We ran LDA on CoRhNb2 (110) [P4/mmm] (7.9-Å-thick slab) and found that its electronic density of states near the Fermi level (within about 0.2 eV) is 1.105 states/eV per atom.
When lithium at the palladium position (8-fold site) in Pd3CaSr2Sb4 [C222] (site fraction 1/9) is calculated with PBEsol, the electronic density of states near the Fermi level (within about 0.4 eV) is 0.420 states/eV per atom.